Computed values

DFT-r2SCAN predicts that V3Te2 (I4/mmm) has a shear modulus G of 22 GPa and a Young's modulus of 56 GPa.
DFT-r2SCAN gives Ca4Ni3C5 (C2/m) a shear modulus G of 35 GPa and a Young's modulus of 94 GPa.
DFT-r2SCAN gives Ca$_{2}$LaO$_{2}$(AsO$_{4}$) (Cmc2$_{1}$, no. 36) (spin polarization neglected) a shear modulus G of 39.4 GPa and a Young's modulus of 102 GPa.
DFT-r2SCAN predicts that V2PdN (P63/mmc) has a shear modulus G of 103 GPa and a Young's modulus of 269 GPa.
r2SCAN+rVV10 predicts that NaAcS$_{2}$ (R$\bar{3}$m, no. 166) has a shear modulus G of 24 GPa and a Young's modulus of 59 GPa.
DFT-r2SCAN predicts that Mn$_{5}$B$_{3}$ (I4/mcm, no. 140) has a shear modulus G of 167 GPa and a Young's modulus of 389 GPa.
DFT-r2SCAN gives Nd$_{3}$Ni$_{2}$Al$_{5}$ (P4/mbm, no. 127) a shear modulus G of 44 GPa and a Young's modulus of 113 GPa.
r2SCAN+rVV10 predicts that SrCa2P2 (P-3m1) has a shear modulus G of 26 GPa and a Young's modulus of 65 GPa.
DFT-r2SCAN predicts that Zr$_{3}$Ir (I$\bar{4}$2m, no. 121) has a shear modulus G of 28 GPa and a Young's modulus of 78 GPa.
DFT-r2SCAN predicts that Ti4Ta2C5 (C2/m) has a shear modulus G of 171 GPa and a Young's modulus of 411 GPa.
DFT-r2SCAN gives FeGa (Pmna, no. 53) a shear modulus G of 55 GPa and a Young's modulus of 145 GPa.
DFT-r2SCAN gives Sc$_{4}$SiS$_{3}$ (Cmmm, no. 65) (spin polarization neglected) a shear modulus G of 65 GPa and a Young's modulus of 159 GPa.